Computed values

Within PET-OMat-S+D3(BJ) (machine-learned potential), BaFeSO6 [No. 149] is found to have a bulk modulus of 101 GPa.